Simulation summary

SiC (Pbca), carriers: both by HSE06 => least vertical distance from the electrons' band to the next, near its edge, in HSE06, up to 5 eV 0.16 eV, hole mass in HSE06, in the lightest direction 0.48 mₑ, hole mass in HSE06, in the heaviest direction 1.40 mₑ, assured density-of-states mass of the holes in HSE06 0.91 mₑ, complexity factor of the holes in HSE06 1.1, assured complexity factor of the holes in HSE06 1.1
SiP (R3m) by HSE06 => least vertical distance from the electrons' band to the next, near its edge, in HSE06, up to 5 eV 0.83 eV, limited density-of-states mass of the electrons in HSE06 1.21 mₑ
Sb₂SeS₂ (Pnma), carriers: electrons by HSE06 => least vertical distance from the electrons' band to the next, near its edge, in HSE06, up to 5 eV 0.00 eV, limited density-of-states mass of the electrons in HSE06 0.94 mₑ
BeRuSi (Fdd2) by HSE06 => least vertical distance from the electrons' band to the next, near its edge, in HSE06, up to 5 eV 0.31 eV
InMg₂AgTe₄ (I-42m) by HSE06 => least vertical distance from the electrons' band to the next, near its edge, in HSE06, up to 5 eV 1.09 eV, greater of the two carriers' density-of-states masses in HSE06 1.04 mₑ
orthorhombic SnSe (Pnma), carriers: electrons by HSE06 => least vertical distance from the electrons' band to the next, near its edge, in HSE06, up to 5 eV 0.00 eV
GeAsSe (Pnna), carriers: electrons by HSE06 => least vertical distance from the electrons' band to the next, near its edge, in HSE06, up to 5 eV 0.03 eV, limited density-of-states mass of the electrons in HSE06 1.19 mₑ
ScSbSe₃ (I4/m), carriers: electrons by HSE06 => least vertical distance from the electrons' band to the next, near its edge, in HSE06, up to 5 eV 0.02 eV, limited density-of-states mass of the electrons in HSE06 1.19 mₑ
Ge₂SeS (P2₁/m) by HSE06 => least vertical distance from the electrons' band to the next, near its edge, in HSE06, up to 5 eV 0.58 eV, electron mass in the lightest direction within the layers in HSE06 1.07 mₑ, ratio of the heaviest to the lightest electron mass within the layers in HSE06 1.6
In5As3Se3 (Pmm2) by HSE06 => least vertical distance from the electrons' band to the next, near its edge, in HSE06, up to 5 eV 1.49 eV, limited density-of-states mass of the electrons in HSE06 0.09 mₑ
InGe₂Se (P3m1), carriers: electrons by HSE06 => least vertical distance from the electrons' band to the next, near its edge, in HSE06, up to 5 eV 0.37 eV
Pb2CdS3 (P-3m1), carriers: both by HSE06 => least vertical distance from the electrons' band to the next, near its edge, in HSE06, up to 5 eV 1.48 eV, hole mass in HSE06, in the lightest direction 0.23 mₑ, hole mass in HSE06, in the heaviest direction 0.54 mₑ, assured density-of-states mass of the holes in HSE06 0.43 mₑ, complexity factor of the holes in HSE06 1.2, assured complexity factor of the holes in HSE06 1.2